Task: estimate the HSE06 result for BaHf4N6 in Cmcm.
Answer: complexity factor of the holes in HSE06 2.0, hole mass in HSE06, in the lightest direction 0.65 mₑ, hole mass in HSE06, in the heaviest direction 7.71 mₑ, least vertical distance from the holes' band to the next, near its edge, in HSE06 0.00 eV, assured complexity factor of the holes in HSE06 1.6 and assured density-of-states mass of the holes in HSE06 1.87 mₑ

Task: estimate the LDA result for an isolated Bi solute atom in MnP-type palladium monosilicide in No. 62.
Answer: heat of solution of Bi on Si's site 1.74 eV, heat of solution of Bi on Si's site at saturation 1.74 eV and change of volume by one atom of Bi on Si's site 13.5 Å³

Task: estimate the r2SCAN+rVV10, against HSE06's band edges result for Tl on Cd's site in CdBe4Te5 in I-4m2.
Answer: defect's donor level, below the conduction-band bottom 1.49 eV, defect's acceptor level, above the valence-band top 1.34 eV and defect's deepest level, from the nearer band edge 1.13 eV

Task: estimate the r²SCAN result for PdTl2As in R3m.
Answer: volume 27 Å³ per atom

Task: estimate the HSE06 result for BaGe$_{2}$O$_{5}$ (barium digermanate) in No. 64.
Answer: magnetic moment 0.0 μB per atom

Q: What does r²SCAN give for the (001) surface plane of Ti$_{2}$NbZn in No. 139?
A: The surface energy is 1.9 J/m².

Q: What does r²SCAN give for NaTa2N3 in P-3m1?
A: The elongation of the equilibrium shape is 1, the flatness of the equilibrium shape is 1.171, the share of the equilibrium shape on its main form of face is 88 %, the mean surface energy of the equilibrium shape is 0.98 J/m², the formation energy of a 5 nm particle is -1.000 eV per atom and the sphericity of the equilibrium shape is 0.83.

Q: What does r²SCAN give for Zr$_{10}$Ga$_{3}$Sb$_{3}$ in No. 189?
A: The magnetic moment is 0.0 μB per atom.

Q: What does r²SCAN give for SrGdRh4 in F-43m?
A: The volume is 18 Å³ per atom.

Q: What does r2SCAN+rVV10 give for K$_{2}$CuP in No. 63?
A: The shear modulus is 13 GPa and the Young's modulus is 34 GPa.

Q: What does a learned potential, on slabs that it relaxed and DFT didn't give for MgSiAsP in I212121?
A: The mean surface energy of the equilibrium shape, from slabs that a learned potential relaxed and DFT didn't is 0.95 J/m², the share of the equilibrium shape on its main form of face, from slabs that a learned potential relaxed and DFT didn't is 36 %, the flatness of the equilibrium shape, from slabs that a learned potential relaxed and DFT didn't is 1.05, the elongation of the equilibrium shape, from slabs that a learned potential relaxed and DFT didn't is 1 and the sphericity of the equilibrium shape, from slabs that a learned potential relaxed and DFT didn't is 0.919.

Q: What does r2SCAN+D4 give for Y$_{3}$AlC$_{3}$ in No. 51?
A: The formation energy is -0.5 eV per atom.